First-principles data

We ran r²SCAN+rVV10 on CdZnTeSe (Cc) (at 300 K) and found that its phonon frequency at 50% of cumulative κ_lat (grain size 100 nm) is 38 cm⁻¹ and its phonon frequency at 90% of cumulative κ_lat (grain size 100 nm) is 100 cm⁻¹.